DFT results

According to DFT (r2SCAN), Zr11N12 (space group No. 166) has a density of 6.93 g/cm3, a cohesive energy of 7.08 eV/atom and a D(EF) of 0.099 per eV per atom.

According to r2SCAN+rVV10, Mg7W3Mo3(OH)2N12 (space group No. 156) has a density of 7.53 g/cm3, an energy relative to the most stable decomposition products of 44 meV atom⁻¹ and a cohesive energy of 5.52 eV/atom.

At the DFT (r2SCAN) level, Nb2Si (space group No. 62) shows a density of 7.18 g/cm3, an energy relative to the most stable decomposition products of 10 meV atom⁻¹, a cohesive energy of 6.49 eV/atom and a D(EF) of 0.35 per eV per atom.

According to r2SCAN+rVV10, Cs2AuH2 (space group No. 166) has a density of 3.54 g/cm3, an energy relative to the most stable decomposition products of 103 meV atom⁻¹, a cohesive energy of 2.22 eV/atom and a D(EF) of 0.49 per eV per atom.

At the DFT (r2SCAN) level, HfNb4O8 (space group No. 64) shows a density of 7.07 g/cm3 and a cohesive energy of 7.05 eV/atom.

At the r2SCAN+rVV10 level, Cs2NdCl5 (space group Pnma) shows a density of 3.55 g/cm3 and an energy relative to the most stable decomposition products of 31 meV atom⁻¹.

According to r2SCAN+rVV10, Li3SiTe3 (space group P-31m) has a density of 3.72 g/cm3, an energy relative to the most stable decomposition products of 125 meV atom⁻¹ and a cohesive energy of 3.13 eV/atom.

At the DFT (r2SCAN) level, Hf2SbN (space group P63/mmc) shows a density of 12.16 g/cm3, an energy relative to the most stable decomposition products of 197 meV atom⁻¹, a cohesive energy of 6.09 eV/atom and a D(EF) of 0.40 per eV per atom.

At the DFT (r2SCAN) level, Ni8Ru (space group No. 139) shows a density of 9.58 g/cm3, an energy relative to the most stable decomposition products of 35 meV atom⁻¹, a cohesive energy of 4.80 eV/atom and a D(EF) of 0.78 per eV per atom.

At the DFT (r2SCAN) level, GaVO4 (space group Immm) shows a density of 4.55 g/cm3 and a cohesive energy of 5.42 eV/atom.

At the r2SCAN+rVV10 level, CsAc3Sb2S2 (space group No. 166) shows a density of 6.31 g/cm3, an energy relative to the most stable decomposition products of 26 meV atom⁻¹ and a cohesive energy of 4.82 eV/atom.

According to r2SCAN+rVV10, NiAl2Te4 (space group No. 166) has a density of 5.18 g/cm3, an energy relative to the most stable decomposition products of 58 meV atom⁻¹ and a cohesive energy of 3.60 eV/atom.

According to DFT (r2SCAN), HfRu3Al2 (space group No. 164) has a density of 10.20 g/cm3, an energy relative to the most stable decomposition products of 23 meV atom⁻¹, a cohesive energy of 6.16 eV/atom and a D(EF) of 0.69 per eV per atom.

According to r2SCAN+rVV10, Li3Sb4O12 (space group No. 2) has a density of 5.22 g/cm3, an energy relative to the most stable decomposition products of 132 meV atom⁻¹ and a cohesive energy of 4.31 eV/atom.

According to r2SCAN+rVV10, Na2CdSnSe4 (space group I-4) has a density of 4.17 g/cm3, an energy relative to the most stable decomposition products of 34 meV atom⁻¹ and a cohesive energy of 3.09 eV/atom.

At the r2SCAN+U level, Y7GeW8O32 (space group No. 1) shows a density of 7.33 g/cm3.